Calculated properties

Calculations on Y2GeAs (Cmcm) with r2SCAN yield a shear modulus μ of 51.8 GPa, an elastic modulus (E) of 128 GPa, a Poisson coefficient of 0.24, a calculated density of 5.65 g cm⁻³, a bulk modulus B of 80.8 GPa and an A^U of 0.80.

Calculations on Ca5Mg4Ag (P4/mmm) with r2SCAN yield a shear modulus μ of 14.2 GPa, an elastic modulus (E) of 36.4 GPa, a Poisson coefficient of 0.29, a calculated density of 2.25 g cm⁻³, a bulk modulus B of 28.6 GPa and an A^U of 2.6.

With r2SCAN, we obtain for RhAu2In2Bi2 (C2/m) a width of the photon-energy range with hyperbolic dispersion of 0.00 eV and an average imaginary part of the interband relative permittivity (800–2500 nm) of 49.

With r2SCAN, we obtain for Mg4HfPt15 (P4/mmm) an absorptive part of the interband relative permittivity at 0.5 eV of 72, an absorptive part of the interband relative permittivity at 0.75 eV of 48, an absorptive part of the interband relative permittivity at 1 eV of 36, an absorptive part of the interband relative permittivity at 1.25 eV of 31, an absorptive part of the interband relative permittivity at 1.5 eV of 28 and an absorptive part of the interband relative permittivity at 2 eV of 29.